Calculated properties

- CoPS (space group Pbca): r2SCAN rigidity modulus 130 GPa, E 304 GPa, Poisson ratio 0.17, density 5.07 g/cm^3, bulk modulus B 153 GPa, universal anisotropy index A^U 0.20 [lab value: CoPS (pyrite-type derivative, tetragonal): density 5.08 g/cm³ (298 K, X-ray density)]
- Ca3Ni4Al2 (space group C2/m): r2SCAN rigidity modulus 28.9 GPa, E 76.1 GPa, Poisson ratio 0.32, density 4.01 g/cm^3, bulk modulus B 67.7 GPa, universal anisotropy index A^U 0.45